Calculated properties

When Ti4AuC2As (P-6m2) is calculated with DFT-PBEsol, the N(E) within ~0.4 eV of EF is 0.625 states/eV per atom. We ran SG4 on Cu substituting for Mg (site 1 of 5) in Mg15Y (P-6m2) (1 in 45) and found that its energy of substitution is 0.47 eV. We ran DFT (LDA) on the V_Se (q = 0) defect (next to 3 Cd and 1 Hg) in ordered Cd0.5Hg0.5S0.5Se0.5 (Cm) (cell size N_atoms = 32) and found that its computed maximum gap around the Fermi energy is 0.616 eV and its computed HOMO-LUMO gap is 0.616 eV. When the Ga_In defect (site 3 of 3) in ordered In0.5Al0.5Sb (Pm) (site fraction 1/12) is calculated with PET-OMAD-S+D3(BJ) (machine-learned potential), the energy of substitution is -0.13 eV. When IrCo2Cu2Al5 (C2/m) is calculated with SevenNet-0 (machine-learned potential), the K0 is 109 GPa. When a (010) slab of Ni2AlP (P21/c) (5.4 Å thick layer) is calculated with DFT-PBEsol, the work function is 4.86 eV. When a (110) slab of NbAu2Ag (P4/mmm) (4.1 Å thick layer) is calculated with DFT-PBEsol, the surface energy σ is 1.60 J/m^2. We ran DFT-PBEsol on a (100) slab of Ba3Pd2Ga2 (Immm) (6.5 Å thick layer) and found that its N(E) within ~0.2 eV of EF is 0.829 states/eV per atom. When the Pd_Ta (q = 0) defect in TaPd9Zn2 (P4/mmm) (cell size N_atoms = 48) is calculated with DFT-r2SCAN, the mean outward NN displacement Δr around the defect is 0.033 Å and the largest displacement magnitude among host-lattice atoms is 0.041 Å. When InGa5TeSe5 (Cm) is calculated with rev-vdW-DF2, the cell volume per atom is 26.8 Å³/atom. When Hf4Se (I-42d) is calculated with HSEsol, the computed bandgap is 0.00 eV. We ran r²SCAN+rVV10 on the Cr_Mn defect in NaMnO4 (P21/c) (site fraction 1/4) (remark: doubtful: it relaxed to a cell whose proportions differ from the given one's by over 8%) and found that its total magnetic moment per cell is 1 μ_B and its largest on-site spin moment is 0.647 μ_B. We ran DFT (LDA) on a (11-20) slab of TiCuAl (P-6m2) (10.5 Å thick layer) (remark: doubtful: it includes the strain energy of another functional's geometry) and found that its surface energy σ is 2.12 J/m^2. We ran r²SCAN+D3(BJ) on a neutral Lu vacancy in a sheet of LuScS2Br2 (36-atom cell, from the pure elements) (remark: doubtful: it includes the strain energy of another functional's geometry) and found that its energy of formation is 10.39 eV. When ZrAgAl (Cmcm) is calculated with PET-OMAD-S (machine-learned potential), the VRH shear modulus G is 50.59 GPa, the isotropic Young's modulus in the Voigt–Reuss–Hill (VRH) scheme is 131.2 GPa, the Poisson's ratio (Hill) is 0.297, the longitudinal acoustic velocity (polycrystalline average) is 5.021 km/s, the polycrystalline transverse sound velocity is 2.700 km/s and the Debye temperature (elastic) is 342.3 K. We ran DFT-PBEsol on the V_Y (q = 0) defect (next to 2 P, 1 Si and 3 Te) in Y4SiPTe2 (P2/m) (cell size N_atoms = 32) and found that its N(E) within ~0.4 eV of EF is 0.226 states/eV per atom. We ran DFT-r2SCAN on the (100) surface of Cu2GeSe3 (Cmc21) (5.8 Å film) and found that its E_vac − E_CBM is 4.40 eV. We ran BEEF-vdW on AuAgGe4P4 (P2/c) and found that its N(E) within ~0.4 eV of EF is 0.326 states/eV per atom. We ran DFT-r2SCAN on a (11-20) slab of TiNb3CN3 (R3m) (4.6 Å thick layer) and found that its work function is 3.72 eV. When the In_Zn defect in LaZnSi (P63/mmc) (site fraction 1/12) is calculated with DFT-HSE06, the N(E) within ~0.4 eV of EF is 0.416 states/eV per atom. When the (110) surface of Y4Sc3 (I4/mmm) (12.1 Å film) is calculated with DFT-HSE06, the N(E) within ~0.2 eV of EF is 1.445 states/eV per atom. We ran PET-OMat-S (machine-learned potential) on ordered Ta0.25Nb0.75AsSe (C2) and found that its K0 is 104 GPa. When In2ZrF6 (C2/m) is calculated with DFT-HSE06, the computed bandgap is 3.97 eV. We ran DFT-PBEsol on a (100) slab of Sc3Ir2Cu (Cmmm) (6.8 Å thick layer) and found that its work function is 3.79 eV.